We ran HSE06-D3(BJ)//r²SCAN+rVV10 on the etch step (*O)2SiF2 + HF(g) + NH3(g) → (*O)SiF3 + *OH + NH3(g) (HF breaking the Si-O back bond, with NH3 as the proton's relay) on a-SiO2 with F at an areal density of 4.1 × 10¹⁴ cm⁻² (reacting Si: initial d(Si-F) = 1.56, 1.58 Å, d(Si-O) = 1.60, 1.61 Å, 1.61 Å bond broken, 1.45 nm² supercell) (remark: one edge is a state of the slab's back; one patch of a glass that a learned potential made; one site of one small amorphous model; the saddle covers only a later part of the step; the surface is metastable, as it has a lower form) and found that its calculated gap of the thin slab with its surface states (at the transition state) is 7.27 eV.
When the etch step SF4(g) → F (on 1 Si) + SF3 (on 1 Si) (SF4 breaking its S-F bond) on bare Si(100), with buckled dimers (p(2×2)) (1.18 nm² cell) is calculated with r²SCAN+rVV10 (remark: its k-points omit Γ, so the gap may be too wide), the calculated gap of the thin slab with its surface states (before the step) is 0.44 eV and the calculated gap of the thin slab with its surface states (with the products adsorbed) is 0.61 eV.